Compound & Space group & Case & Theory & Computed Eg^dir [eV] \\
\hline
LiLu4AlSe8 & F-43m & - & HSE06@PBE & 1.468 \\
Rb3Na2Br5 & I4/mmm & at 6 GPa & PBE+D3(BJ) & 4.375 \\